First-principles data

According to r2SCAN meta-GGA, Sr2GaRuO6 (space group P4/mmm) has a magnetic moment per atom of 0.0 μ_B/atom.
At the DFT (PBE) level, CaMg2Bi2 (space group P-3m1) shows a magnetic moment per atom of 0.0 μ_B/atom.
At the r²SCAN+rVV10 level, In2Al3SbAs4 (space group C2) shows a magnetic moment per atom of 0.0 μ_B/atom.
According to r2SCAN meta-GGA, BaCoN (space group Pnma) (remark: the magnetic order is undecided) has a magnetic moment per atom of 0.6 μ_B/atom.
At the r2SCAN meta-GGA level, Sr3Fe2O5Br2 (space group I4/mmm) shows a magnetic moment per atom of 0.0 μ_B/atom.
At the DFT (PBE) level, Hf4Nb2O13 (space group P-1) shows a magnetic moment per atom of 0.0 μ_B/atom.
At the r²SCAN+rVV10 level, LaAuO2(SeO4) (space group P2/c) shows a magnetic moment per atom of 0.0 μ_B/atom.
At the DFT (PBE) level, NaAlH4 (space group P3121) shows a magnetic moment per atom of 0.0 μ_B/atom.